First-principles data

Compound; Space group; Case; Functional; Remark; Result; measured
FePd₃Cu (001); Cmcm; thickness t = 5.8 Å; r2SCAN meta-GGA; doubtful: it includes the strain energy of another functional's geometry; surface energy σ 1.80 J m-2; -
Mg2SiO4; Cmc21; -; HSE06 hybrid DFT; -; "calculated widest DOS gap near the Fermi level E_F 6.749 eV; calculated energy of the lowest unoccupied state relative to the highest occupied state 6.749 eV"; Mg2SiO4 (forsterite, Pnma): band gap = 8.7 eV (300 K, normal-incidence specular reflectance)
ordered Sn₀.₅Ge₀.₂₅Si₀.₂₅ (010); P2₁/m; d_slab = 6.4 Å, hydrogen termination; SevenNet-0+D3(BJ) (machine-learned potential); -; surface energy γ relative to the bulk crystal and gas-phase H₂ 0.334 J m-2; -
CaAgF₄ (101); I4₁/a; thickness t = 9.9 Å; HSE06 hybrid DFT; doubtful: the cells may differ in a second way, such as a distortion that only some of them made, so their differences needn't come from the stated change; calculated bandgap 0.00 eV; -
FeRu₄Co₄Ni; P4/m; -; TM; -; "electronic DOS in a window of about ±0.4 eV centered on the Fermi energy 1.193 states/eV per atom; spin polarization near E_F -3.92 %; largest local magnetic moment (spin contribution) 2.688 μB"; -
chalcopyrite-type zinc germanium diphosphide; -; substitutional Rh on the Zn site, x_Rh = 25%; r2SCAN meta-GGA; -; "unit cell dimension a 5.490 angstrom; unit-cell parameter c 10.48 angstrom; average nearest-neighbor distance at the 4-coordinate dopant site 2.262 angstrom; relative change in volume per atom -0.748 %"; -
Ag₅Al₃; Cm; neutral H interstitial, 32-atom supercell; r2SCAN meta-GGA; -; largest displacement magnitude among host-lattice atoms 0.087 angstrom; -
Sc3Zn4Al2; C2/m; (001) surface, 21.8 Å film; r2SCAN meta-GGA; -; surface energy σ 1.25 J m-2; -
Na₂BaSiSe₄ (100); I4̄2m; thickness t = 11.1 Å; r2SCAN meta-GGA; -; valence band maximum below the vacuum level 5.92 eV; -
Pb₃Se₂S; Cmcm; -; r2SCAN meta-GGA; -; cell volume per atom 28.9 Å^3/atom; -
Sc₂Ge₂Se₅ (010); Cm; thickness t = 8.2 Å; HSE06 hybrid DFT; -; conduction band minimum below the vacuum level 3.42 eV; -
Rh3CuGa4; I4/mmm; (100) surface, 8.0 Å film; DFT (PBEsol); -; surface energy σ 1.45 J m-2; -
BaAu2AgGa; I-4m2; (100) surface, 8.9 Å film; PET-OMAD-S (machine-learned potential); -; surface energy σ 0.72 J m-2; -
In₃PAs₂; Pm; substitutional Ge on the P site (site 1 of 2), 1-in-4 replacement; r2SCAN meta-GGA; -; "unit cell dimension a 7.376 angstrom; unit-cell parameter b 4.292 angstrom; unit-cell parameter c 10.54 angstrom; average nearest-neighbor distance at the 4-coordinate dopant site 2.610 angstrom; relative change in volume per atom 1.002 %"; -
MnPdP; P4/nmm; (100) surface, 9.1 Å film; HSE06 hybrid DFT; -; calculated bandgap 0.00 eV; -
Cs₂PdTe₂ (010); Immm; thickness t = 16.4 Å; DFT-LDA; doubtful: it includes the strain energy of another functional's geometry; surface energy σ 0.39 J m-2; -